First-principles data

compound, system, functional, remark, result
"a 4-atom Cu cluster on Ge(100)-(2×1), with one H on each dimer atom", "lowest form found, unreacted with the surface", HSE06+D3(BJ)//r2SCAN+rVV10, the same calculation in r2SCAN+rVV10 missed its lab check; may include a change of the surface itself; rests on an intact structure that is metastable against reacting with the surface; the flat form isn't level, binding energy per atom against free atoms (positive if bound) 2.21 eV; energy to split into adsorbed clusters of 2 and 2 atoms 0.82 eV
amorphous In-Zn oxide (In:Zn = 5:1), "In atom (bonded to 6 O at 2.10 to 2.50 Å), defect-free, quenched sample 1", r2SCAN, "such values missed their lab check, which had only other elements; a learned potential made the glass", quadrupole coupling C_Q of ¹¹⁵In 140 MHz; field-gradient asymmetry η 0.49